{"compound": "gaseous MoCl(OMe)", "system": "name: chloro(methoxo)molybdenum", "method": "PBE0-D3(BJ)//ωB97X-D3(BJ)", "relative electronic energy of the triplet (quintet = 0) [eV]": 0.76}
{"compound": "gaseous FeOF2", "system": "name: difluorooxoiron", "method": "B2GP-PLYP-D3(BJ)//ωB97X-D3(BJ)", "remark": "the triplet is spin-contaminated, so the true gap may differ much; spin-contaminated; an electronic state is unsure", "relative electronic energy of the triplet (quintet = 0) [eV]": 0.05}
{"compound": "gaseous MoSCl⁻", "system": "quintet, anion of: chlorosulfidomolybdenum", "method": "ωB97M-V//ωB97X-D3(BJ)", "relative electronic energy of the triplet (quintet = 0) [eV]": 0.16}
{"compound": "gaseous V(NEtMe)2⁻", "system": "quintet, anion of: bis(ethylmethylamido)vanadium", "method": "B2GP-PLYP-D3(BJ)//ωB97X-D3(BJ)", "remark": "the triplet is spin-contaminated, so the true gap may differ much", "relative electronic energy of the triplet (quintet = 0) [eV]": 0.40}
{"compound": "gaseous FeH2(CO)", "system": "name: carbonyldihydridoiron", "method": "B2GP-PLYP-D3(BJ)//ωB97X-D3(BJ)", "remark": "a ground state's spin is unsure", "relative electronic energy of the triplet (quintet = 0) [eV]": -0.03}
{"compound": "gaseous CrO(OH)⁻", "system": "quintet, anion of: hydroxooxochromium", "method": "B2GP-PLYP-D3(BJ)//ωB97X-D3(BJ)", "relative electronic energy of the triplet (quintet = 0) [eV]": 0.34}
{"compound": "gaseous Ru(NH3)", "system": "name: ammineruthenium", "method": "ωB97M-V//ωB97X-D3(BJ)", "remark": "the triplet is spin-contaminated, so the true gap may differ much; a ground state's spin is unsure", "relative electronic energy of the triplet (quintet = 0) [eV]": -0.22}
{"compound": "gaseous RuI⁻", "system": "quintet, anion of: ruthenium monoiodide", "method": "PBE0-D3(BJ)//ωB97X-D3(BJ)", "remark": "the triplet is spin-contaminated, so the true gap may differ much", "relative electronic energy of the triplet (quintet = 0) [eV]": 0.29}
{"compound": "gaseous Mn(allyl)2⁻", "system": "quintet, anion of: bis(allyl)manganese", "method": "ωB97M-V//ωB97X-D3(BJ)", "remark": "the triplet is spin-contaminated, so the true gap may differ much; a ground state's spin is unsure", "relative electronic energy of the triplet (quintet = 0) [eV]": 0.26}
{"compound": "gaseous RuI3⁺", "system": "quintet, cation of: ruthenium triiodide", "method": "PBE0-D3(BJ)//ωB97X-D3(BJ)", "remark": "a ground state's spin is unsure", "relative electronic energy of the triplet (quintet = 0) [eV]": 0.07}
{"compound": "gaseous RhS⁺", "system": "quintet, cation of: rhodium monosulfide", "method": "r2SCAN-D4//ωB97X-D3(BJ)", "remark": "the triplet is spin-contaminated, so the true gap may differ much", "relative electronic energy of the triplet (quintet = 0) [eV]": 0.28}
{"compound": "gaseous MoCl2(OMe)⁻", "system": "quintet, anion of: dichloro(methoxo)molybdenum", "method": "B2GP-PLYP-D3(BJ)//ωB97X-D3(BJ)", "relative electronic energy of the triplet (quintet = 0) [eV]": 0.45}
{"compound": "gaseous IrBr2⁺", "system": "quintet, cation of: iridium dibromide", "method": "PBE0-D3(BJ)//ωB97X-D3(BJ)", "remark": "a ground state's spin is unsure", "relative electronic energy of the triplet (quintet = 0) [eV]": 0.20}
{"compound": "gaseous CoCl2(OMe2)⁺", "system": "quintet, cation of: dichloro(dimethyl ether)cobalt", "method": "ωB97M-V//ωB97X-D3(BJ)", "remark": "the triplet is spin-contaminated, so the true gap may differ much", "relative electronic energy of the triplet (quintet = 0) [eV]": 0.51}
{"compound": "gaseous RuF⁻", "system": "quintet, anion of: ruthenium monofluoride", "method": "PBE0-D3(BJ)//ωB97X-D3(BJ)", "remark": "the triplet is spin-contaminated, so the true gap may differ much", "relative electronic energy of the triplet (quintet = 0) [eV]": 0.39}
{"compound": "gaseous Fe(dmbd)", "system": "name: (2,3-dimethylbutadiene)iron", "method": "ωB97M-V//ωB97X-D3(BJ)", "remark": "the triplet is spin-contaminated, so the true gap may differ much", "relative electronic energy of the triplet (quintet = 0) [eV]": 0.31}
{"compound": "gaseous CoCl2(NHMe2)⁺", "system": "quintet, cation of: dichloro(dimethylamine)cobalt", "method": "B2GP-PLYP-D3(BJ)//ωB97X-D3(BJ)", "relative electronic energy of the triplet (quintet = 0) [eV]": 0.50}
{"compound": "gaseous CoO2⁻", "system": "quintet, anion of: cobalt dioxide", "method": "B2GP-PLYP-D3(BJ)//ωB97X-D3(BJ)", "remark": "the triplet is spin-contaminated, so the true gap may differ much", "relative electronic energy of the triplet (quintet = 0) [eV]": 0.76}
{"compound": "gaseous FeOBr2", "system": "name: dibromooxoiron", "method": "PBE0-D3(BJ)//ωB97X-D3(BJ)", "relative electronic energy of the triplet (quintet = 0) [eV]": 0.26}
{"compound": "gaseous MnO2⁻", "system": "quintet, anion of: manganese dioxide", "method": "r2SCAN-D4//ωB97X-D3(BJ)", "relative electronic energy of the triplet (quintet = 0) [eV]": 0.45}
{"compound": "gaseous NiF3⁺", "system": "quintet, cation of: nickel trifluoride", "method": "PBE0-D3(BJ)//ωB97X-D3(BJ)", "remark": "the triplet is spin-contaminated, so the true gap may differ much; a ground state's spin is unsure", "relative electronic energy of the triplet (quintet = 0) [eV]": 0.07}
{"compound": "gaseous RuBr⁻", "system": "quintet, anion of: ruthenium monobromide", "method": "r2SCAN-D4//ωB97X-D3(BJ)", "remark": "the triplet is spin-contaminated, so the true gap may differ much", "relative electronic energy of the triplet (quintet = 0) [eV]": 0.39}
{"compound": "gaseous CoCl2⁺", "system": "quintet, cation of: cobalt dichloride", "method": "r2SCAN-D4//ωB97X-D3(BJ)", "remark": "the triplet is spin-contaminated, so the true gap may differ much", "relative electronic energy of the triplet (quintet = 0) [eV]": 1.17}
{"compound": "gaseous MoCl(PMe3)2⁺", "system": "quintet, cation of: chlorobis(trimethylphosphine)molybdenum", "method": "ωB97M-V//ωB97X-D3(BJ)", "relative electronic energy of the triplet (quintet = 0) [eV]": 0.42}